Ta5Ge3 (space group I4/mcm) by SCAN → formation energy -0.43 eV/atom